{"compound": "Cu5AgCl6", "space_group": "P3m1, trigonal", "system": "+0.75% [11-20] uniaxial strain", "method": "GFN1-xTB (tight binding)", "calculated E_gap [eV]": 1.45}
{"compound": "ordered Cd0.5Zn0.5S", "space_group": "R3m, rhombohedral", "method": "PET-OMat-S (machine-learned potential)", "bulk modulus B0 [GPa]": 59}
{"compound": "TiSc2GeO7", "space_group": "Cmc2_1, orthorhombic", "method": "GGA-PBE", "ΔHf [eV atom⁻¹]": -2.73}
{"compound": "La2LuAl3O9", "space_group": "Cmmm", "method": "HSE06@PBE", "calculated E_gap [eV]": 5.00}
{"compound": "Ti2WNbO8", "space_group": "P2/m, monoclinic", "system": "-1% biaxial strain parallel to (010)", "method": "GGA-PBEsol", "density of electronic states g(E) within roughly 0.4 eV on either side of the Fermi level [states/eV per atom]": 0.508, "strain energy Es [meV/atom]": 3.249, "⟨σ∥⟩ (tension positive) [GPa]": -4.128}
{"compound": "Au2LiKS2", "space_group": "Amm2, orthorhombic", "system": "+1.6% biaxial strain parallel to (001)", "method": "r²SCAN+D3(BJ)-ATM", "calculated direct gap Eg,dir [eV]": 2.416}
{"compound": "ReMoS4", "space_group": "P-6m2, hexagonal", "method": "rev-vdW-DF2", "net spin moment [μB per atom]": 0.07}
{"compound": "Mn2Sb (dimanganese antimonide)", "space_group": "P4/nmm, tetragonal", "system": "[001]–[110] shear strain: +4.5%", "method": "GGA-PBEsol", "remark": "not the ground state", "shortest bond length from Sb to its first coordination sphere [Å]": 2.644, "longest Sb–X distance (X = first-shell neighbor) [Å]": 2.749}